Calculated properties

crystal & theory & remark & E_seg relative to the same defect in bulk TaN (negative = bound) [eV] \\
\hline
diffusion of the pair of substitutional Si and a vacancy on Ta sites along the (10-12) twin boundary in WC-type TaN & PBEsol & not checked against measurements; not relaxed in its magnetic state & -0.84 \\